Computed values

At the r²SCAN level, Zr at the Σ9 (111)/(-1-15)[1-10] asymmetric tilt grain boundary in fcc Cu (one solute atom per 1.00 nm²) (remark: not checked against measurements) shows a surface binding energy of the solute relative to a substitutional site in bulk Cu, negative for binding, for the site inherited from the cleaved boundary of -0.33 eV.
At the r²SCAN level, Zn at the Cu(111)/C-terminated 3C-SiC(-1-1-1) coincidence interface (one solute atom per 0.72 nm², with SiC strained -1.4% and -1.4% to fit a 13:9 surface-cell match at 13.9° rotation) (remark: not checked against measurements; an idealized interface, with no sites tried inside the SiC) shows a free-surface segregation energy of a solute from a substitutional site in bulk Cu to the Cu fracture surface (negative if bound) of -0.24 eV.